When monoclinic CoBr2·6H2O in C2/m, No. 12 is calculated with r²SCAN+U+rVV10, the maximum integrated spin magnetization within an atomic sphere is 2.61 μB. When tetragonal Cr3RuRh2 in P4/mmm, No. 123 is calculated with DFT-r2SCAN, the maximum integrated spin magnetization within an atomic sphere is 2.90 μB. When tetragonal Ba2LaCr2TaO8 in P4/mmm, No. 123 is calculated with r²SCAN+U, the maximum integrated spin magnetization within an atomic sphere is 2.81 μB. When VCoIr in P63/mmc is calculated with DFT-r2SCAN, the maximum integrated spin magnetization within an atomic sphere is 1.27 μB. We ran DFT-r2SCAN on monoclinic BaCuMgF7 in P2_1/c, No. 14 and found that its maximum integrated spin magnetization within an atomic sphere is 1.22 μB and its energy of the lowest competing magnetic order relative to the lowest altermagnetic order is -1.0 meV per magnetic atom. When tetragonal Ta4Fe5Zn in P4/mmm, No. 123 is calculated with DFT-r2SCAN, the maximum integrated spin magnetization within an atomic sphere is 1.79 μB. We ran r²SCAN+U on monoclinic Fe4O3F5 in Pc, No. 7 and found that its maximum integrated spin magnetization within an atomic sphere is 3.88 μB, its avg. spin splitting (VBM − 1 eV to VBM) is 0.009 eV, its average spin splitting in the lowest 1 eV of unoccupied states is 0.009 eV and its energy of the lowest competing magnetic order relative to the lowest altermagnetic order is 12 meV per magnetic atom. When monoclinic Ag2TcF7 in C2/c, No. 15 is calculated with DFT-r2SCAN, the maximum integrated spin magnetization within an atomic sphere is 1.16 μB. We ran DFT-r2SCAN on tetragonal ScFe2NiC in P4/mmm, No. 123 and found that its maximum integrated spin magnetization within an atomic sphere is 1.99 μB and its energy of the lowest competing magnetic order relative to the lowest altermagnetic order is -19 meV per magnetic atom. We ran r²SCAN+U on monoclinic FeIF3 in P2_1/c, No. 14 and found that its maximum integrated spin magnetization within an atomic sphere is 3.88 μB and its energy of the lowest competing magnetic order relative to the lowest altermagnetic order is -5.8 meV per magnetic atom. We ran r²SCAN+U on orthorhombic FeSc2NpO8 in Cmmm, No. 65 and found that its maximum integrated spin magnetization within an atomic sphere is 3.95 μB. When AgRuF5 in C2/c is calculated with DFT-r2SCAN, the maximum integrated spin magnetization within an atomic sphere is 1.13 μB, the avg. spin splitting (VBM − 1 eV to VBM) is 0.026 eV, the average spin splitting in the lowest 1 eV of unoccupied states is 0.008 eV and the energy of the lowest competing magnetic order relative to the lowest altermagnetic order is 0.1 meV per magnetic atom. When triclinic PbMnSn2Cl8 in P-1, No. 2 is calculated with r²SCAN+U+rVV10, the maximum integrated spin magnetization within an atomic sphere is 4.49 μB. We ran r²SCAN+U+rVV10 on monoclinic Mn2BrCl3 in C2/m, No. 12 and found that its maximum integrated spin magnetization within an atomic sphere is 4.49 μB. When tetragonal MnPt9Cu2 in P4/mmm, No. 123 is calculated with DFT-r2SCAN, the maximum integrated spin magnetization within an atomic sphere is 4.08 μB. When orthorhombic Ba2CeAlS5 in Cmc2_1, No. 36 is calculated with r²SCAN+rVV10, the maximum integrated spin magnetization within an atomic sphere is 0.98 μB and the energy of the lowest competing magnetic order relative to the lowest altermagnetic order is -0.9 meV per magnetic atom.